DFT results

With GGA-PBEsol, we obtain for ScPb$_{2}$NbO$_{6}$ (space group Amm2) a reciprocal of the direction-averaged inverse hole effective mass of 0.612 m0.

With revTPSS, we obtain for cubic perovskite yttrium orthoaluminate a reciprocal of the direction-averaged inverse hole effective mass of 0.733 m0.